With RPA@PBEsol, we obtain for MnTiF6 (R-3, #148) (remark: doubtful: it includes the strain energy of another functional's geometry) a heat of formation of -3.16 eV per atom. Calculations on TaPt2S4Te2 (C2/m) with GGA-PBEsol yield a cell volume per atom of 22.1 Å^3/atom. With GGA-PBEsol, we obtain for Fr2NaLiSe2 (P-4m2) (-1.5% uniaxial strain along [100]) an optical transition energy (median) of 5.191 eV, an energy relative to the unstrained structure of 0.616 meV/atom and a uniaxial stress (tension positive) of -0.402 GPa. With rVV10, we obtain for Pb2GeI6 (R-3m, #166) a B0 of 18 GPa. With BEEF-vdW, we obtain for CdInSbS (R3m, #160) a heat of formation of -0.34 eV per atom. With PBEsol+D3, we obtain for K2PbAs2 (Ibam, #72) a computed Eg (direct) of 0.564 eV. Calculations on Sc5Bi (Cmmm, #65) with PET-MAD-S 1.6 (machine-learned potential) yield a shear modulus (VRH average) of 34.26 GPa, a Hill-averaged Young's modulus of 86.23 GPa, a Poisson's ratio (Voigt–Reuss–Hill average) of 0.259, a longitudinal sound speed in the polycrystalline material of 4.610 km s⁻¹, a S-wave velocity of the polycrystalline material of 2.630 km s⁻¹ and a Debye temperature from elastic wave velocities of 300.7 K. With GGA-PBEsol, we obtain for Co4ZnGa3 (R-3m) a cell volume per atom of 11.4 Å^3/atom.